Calculated properties

Within HSE06 on r2SCAN geometries, a Zn atom (bonded to 3 O; to 4 O without the defect; 1.61 Å from the defect) at an O vacancy (charge 0; the missing O was bonded to 1 Ga and 3 Zn; nearest metals Zn at 1.6 Å, Zn at 1.7 Å, Ga at 1.8 Å, Zn at 2.3 Å and Zn at 3.5 Å) in a-GaZnO (Ga:Zn = 1:2) (remark: such values missed their lab check; a learned potential made the glass; the sign means little, as η is near 1) is found to have a C_Q(⁶⁷Zn) of 16.9 MHz.

interstitial H in amorphous In-Sn-O with an In/Sn atomic ratio of 1/1 (charge state -1, H–Sn bond 1.89 Å, H–In bonds 2.11 and 2.44 Å, shortest H–O distance 2.38 Å) was studied in r2SCAN (remark: a learned potential made the glass; this method's wavenumbers just missed their lab check), where its highest harmonic wavenumber of H equals 1302 cm^-1 and its Q_B(H) equals -0.49 e.

The recoil ejection of Si(OH)2 from the surface of H-terminated Si0.5Ge0.5(100)-(2×1), one H per dimer atom, with added O at 13.1 nm⁻² (Si(OH)2 given 12.34 eV along the outward surface normal as one unit, bound by 2 Si-O bonds, Si 1.80 Å beneath the top atom, 1.22 nm² cell, T = 0 K, one MD run, leaving fragment counted as the kicked atoms and any ligands that stayed on them, without those that detached) was studied in r2SCAN molecular dynamics, where its height gained by the departing fragment at t = 8.46 fs equals 0.51 Å, its height gained by the departing fragment at t = 19.42 fs equals 1.04 Å, its height gained by the departing fragment at t = 34.04 fs equals 1.52 Å, its height gained by the departing fragment at t = 57.27 fs equals 2.01 Å and its height gained by the departing fragment at t = 102.44 fs equals 2.51 Å.

The recoil ejection of H3O from the surface of amorphous HfO2 with 6.7 OH per nm², then modified (added HCl: 6.7 per nm²) (H3O kicked as a whole along the outward surface normal, no covalent bonds to the surface, O 0.41 Å below the highest atom, 1.19 nm² cell, 0 K) was studied in r2SCAN molecular dynamics (remark: not checked against measurements; a learned potential made the glass), where its outward E_kin of H2O after escape (estimate for 3.741 eV recoil) equals 0.11 eV, its outward E_kin of H3O after escape (estimate for 7.895 eV recoil) equals 0.26 eV and its outward E_kin of H3O after escape (estimate for 9.681 eV recoil) equals 2.31 eV.

Within RPBE on r2SCAN geometries, dissolved La in Ni2Si (Pnma) (rich limits set by the pure elements or spontaneous vacancies, ignoring other compounds) (remark: the same calculation in r2SCAN missed its lab check; this route is in doubt) is found to have a Q (V_Ni mechanism, equilibrium, Ni-rich, from the most stable site) of 3.90 eV and a Si-rich equilibrium activation enthalpy of diffusion via V_Ni, with its most stable site as the zero of energy of 0.99 eV.

Within transition-state theory on HSE06//r2SCAN+rVV10, Y_1 on monolayer WSe2 (remark: the same calculation in r2SCAN+rVV10 missed its lab check on barriers; the prefactor is assumed, and may be tenfold off) is found to have a hop frequency per pathway in the easiest direction at 25 °C of 5800 s⁻¹, a hop frequency per pathway in the easiest direction at 100 °C of 480000 s⁻¹, a hop frequency per pathway in the easiest direction at 250 °C of 7.8e+07 s⁻¹ and a hop frequency per pathway in the easiest direction at 400 °C of 1.4e+09 s⁻¹.

The Mg_{In}-v_{In} complex in bixbyite In2O3 (Ia-3, #206) (In sites: CN = 6 to O, d_avg = 2.18 Å, and CN = 6 to O, d_avg = 2.19 Å, M = 3 μB (q = +1), 2 μB (q = 0)) was studied in HSE06 + one-dimensional multiphonon theory (remark: the same atoms are lower as another defect; the carrier changes its orbital on the way; other routes probably dominate; such values missed their lab check badly, and real capture can be far faster), where its direct MPE electron capture cross section at 300 K (initial charge +1) equals 1.9e-16 cm², its direct MPE electron capture cross section at 150 K (initial charge +1) equals 7.1e-17 cm², its direct MPE electron capture cross section at 450 K (initial charge +1) equals 3.7e-16 cm², its direct multiphonon electron capture coefficient at 300 K for the defect in charge state +1 equals 4.7e-09 cm³/s and its local Arrhenius activation energy of the electron-capture cross-section σ_n at about 300 K, trap charge +1 before capture equals 0.05 eV.

Within optB88-vdW//rev-vdW-DF2, adsorbed AlH(CH3)2 on θ-CuAl2(101) with mixed Al/Cu termination (remark: the same calculation in rev-vdW-DF2 missed its lab check) is found to have a surface binding energy of the adsorbate, E_b (negative if bound) of -1.39 eV and an E_form (ref. Al(s), CH4(g), H2(g)) of 0.22 eV.

the Si2Cl6* → SiCl2SiCl3* + Cl* step on Ni/Si-terminated NiSi(111) carrying 1.9 preadsorbed acetylacetonate (acac) ligands per nm² (1.54 nm² cell, acac: acetylacetonate) was studied in RPBE//rev-vdW-DF2, where its apparent activation energy relative to the gas-phase reactant equals 1.82 eV.

Within optB88-vdW//rev-vdW-DF2, HCl* decomposition into Cl* + H* on aluminum/cobalt-terminated CoAl(110) with 7.7 Cl per nm² already adsorbed (simulation cell of 0.91 nm² in the surface plane) (remark: the same calculation in rev-vdW-DF2 missed its lab check on clean surfaces' barriers; the saddle is mainly another motion than the bond's breaking) is found to have a reaction barrier measured from the adsorbed reactant of 0.30 eV and a reverse activation energy relative to the separately adsorbed products of 1.48 eV.

Within harmonic transition-state theory on RPBE//rev-vdW-DF2, the reaction Al(CH3CH(CH2)CH3)(Me-amd)* → Al(CH3CH(CH2)CH3)* + Me-amd* on Al-terminated Ni2Al3(10-11) (Me-amd: N,N'-dimethylacetamidinate) (remark: DFT didn't follow the whole path) is found to have a lg(k_fwd/s⁻¹) at 200 °C of 8.6, a lg(k_fwd/s⁻¹) at 300 °C of 9.6, a lg(k_fwd/s⁻¹) at 400 °C of 10.3 and a log10 of the site-normalized backward rate constant in s⁻¹ at unit coverages, 300 °C of 3.4.

Within HSE06, a Sb_{Ga} center in GaSb (spin magnetic moments of 0 and 1 μB in charge states +2 and +1, respectively) (remark: such energies were too low in their lab check) is found to have a vertical emission energy for radiative capture of an electron by the defect in charge state +2 of 0.31 eV, a vertical photoionisation energy for electron release from charge state +1 of 0.49 eV, a vertical emission energy for radiative hole capture at charge state +1 of 0.28 eV and a vertical hole photoionization energy of the defect in charge state +2 of 0.45 eV.

Within PBEsol ΔSCF on r2SCAN+rVV10 geometries, an N atom (bonded to 2 C and Si, and to Al of the surface) of intact adsorbed SiH2(NEt2)2 on am-Al2O3 with a surface OH concentration of 7.2 per nm² (coverage = 0.45/nm2) (remark: its lab check passed, but had no case like this; one small patch, and a learned potential made the glass; the surface is metastable, as it has a lower form) is found to have a N 1s binding energy (referenced to the vacuum level of the adsorbate-free surface, calibrated to one measured line) of 404.51 eV.

Within ωB97X-D3(BJ), gaseous La(NH2)(OiPr)2⁺ (doublet, cation of: amidodiisopropoxolanthanum) is found to have an interatomic distance d(La-N) of 2.647 Å, a centre-to-ligand La–O distance of 2.102 Å, a smallest ∠(N–La–O) of 88 degrees, a maximum N-La-O angle of 90 degrees and a θ(O–La–O) of 108 degrees.

Within HISS, V_Al near the SiO2/Al0.25Ga0.75N interface on the polar faces of Al0.25Ga0.75N (0.6 Å into the Al0.25Ga0.75N from interface 1, the metal face, (0001), of Al0.25Ga0.75N against SiO2, at a site bonded to 3 N + 1 O) (remark: one site in one model; the defect moves or rebonds away from this site; includes a wider rearrangement of the stack; not converged with the cell's size; the same calculation in HSE06 missed its lab check) is found to have a (+4/+3) charge transition level above the VBM of Al0.25Ga0.75N of 0.43 eV and a (+3/+2) charge transition level above the VBM of Al0.25Ga0.75N of 1.51 eV.

Within HSE06, the Mn_{Ga}-O_{N} complex in GaN (energetically preferred configuration in each charge state) (remark: not checked against measurements) is found to have a lowest principal value of the elastic dipole tensor for q = +1, E_F = E_VBM (positive = expansive) of -4.3 eV, an elastic dipole tensor, middle principal component, q = +1, E_F at VBM, positive if the defect expands the lattice of 5.1 eV and an elastic dipole tensor, max. principal value (q = +1, E_F at VBM, > 0 for expansion) of 6.4 eV.

Within harmonic transition-state theory on RPBE//rev-vdW-DF2, the reaction Ir(cod)(Cp)* → Ir(cyclo[CCHCHCHCH])(cod)* + H* on Ir(211) precovered with 1.6 (Cp) per nm² (1.82 nm² cell, cod: 1,5-cyclooctadiene) (remark: an adsorbate's ring lies on the surface, and has nearly left its metal; the barrier may be far too high, as the path may not begin at the reactant's lowest pose; may be too fast, as any rise to the separated fragments isn't counted; the reactant is unbound in this method, so this means little) is found to have a lg(k_fwd/s⁻¹) at 200 °C of 4.3, a lg(k_fwd/s⁻¹) at 300 °C of 5.8 and a lg(k_fwd/s⁻¹) at 400 °C of 6.8.

Within rev-vdW-DF2, the C(CH2CH3)(SiH)CHCHCHCH ring adsorbed on Co/Si-terminated CoSi2(110) (remark: this method missed its lab check) is found to have a ΔE_f (vs. CH4(g), SiH4(g), H2(g)) of 5.64 eV.

Within HSE06, the N_{O}-P_{Si} complex in zircon-type ZrSiO4 (charge -1, spin 1/2, about C1 symmetry, nucleus: O with 1 Si at 1.61 Å and 2 Zr at 2.19 to 2.21 Å, 2.21 Å from the atom with the most spin) (remark: this charge is never the stable one) is found to have a smallest-magnitude principal value of the ¹⁷O hyperfine tensor of 3.03 MHz, an oxygen-17 hyperfine interaction tensor eigenvalue with the middle absolute value of 7.78 MHz, a ¹⁷O A-tensor eigenvalue of largest magnitude of 8.24 MHz and a core contribution to the ¹⁷O Fermi contact term of 0.48 MHz.

Within HSE06 ΔSCF on r2SCAN+rVV10 geometries, an F atom (bonded to 2 Zn of the surface) of the adsorbed product of the step WF5* → WF4* + F* (earlier: WF6 dissociates at its bond to F) on bare wurtzite ZnO(10-10) (coverage 0.75 per nm²) (remark: not checked against measurements; the product may have lower forms) is found to have a chemical shift ΔE_b of the fluorine 1s binding energy relative to fluorine bonded to tungsten in WF6 vapour of -4.65 eV.

Within r2SCAN on HSE06 geometries, an As_{Ga} center in β-Ga2O3 (C2/m, #12) (charge +1, spin 1/2, on the Ga site with 4 O at a mean 1.84 Å, about Cs symmetry, nucleus: Ga with 6 O at 1.91 to 2.10 Å, 3.52 Å from the atom with the most spin, mean of 2 alike) (remark: this charge is never the stable one) is found to have a ⁶⁹Ga nuclear quadrupole coupling eQV_zz/h of 11.9 MHz and an atomic spin population (Voronoi partitioning) of 0.004 electrons.

Within PBEsol on HSE06 geometries, a Tc_{Si} center in beta-Si3N4 (charge -2, spin 1/2, about C1 symmetry, nucleus: Si with 4 N at 1.65 to 1.77 Å, 3.06 Å from the atom with the most spin) is found to have an atomic spin population (Voronoi partitioning) of 0.019 electrons.

Within DLPNO-CCSD(T)/CBS//B3LYP-D4 plus ωB97M-V/SMD solvation, the solution-phase reaction SiF3(SiH2SiH3) + H2O → SiF3(OH) + Si2H6 (solvent: water) (1 M undissociated species in pure water, implicit solvent only) (remark: checked against only a few measurements) is found to have a Gibbs free energy change for the reaction at 25 °C of -117.1 kJ mol⁻¹.

The Au_{Si}-Cr_{i} complex in Si (charge 0, spin 3/2, about C3v symmetry, nucleus: Si with 4 Si at 2.32 to 2.35 Å, 4.83 Å from the atom with the most spin, mean of 3 alike) was studied in HSE06 (remark: may be spin-contaminated; sensitive to the k-mesh; the isotropic part lacks core polarization), where its isotropic part of the ²⁹Si hyperfine tensor equals -6.51 MHz and its A_dip(²⁹Si) (A∥ = A_iso + 2A_dip) equals 0.15 MHz.